DFT results

Formula; Space group; Method; Shear modulus G [GPa]; Young's modulus E [GPa]
Mg3ZnN; Pm-3m, #221; r²SCAN; 56; 135
Zn5Al2S8; I-4m2, #119; r²SCAN+rVV10; 34; 88
FeAlO3; R-3, #148; r²SCAN; 112; 288
CdPo (cadmium polonide); F-43m, #216; r²SCAN; 11; 31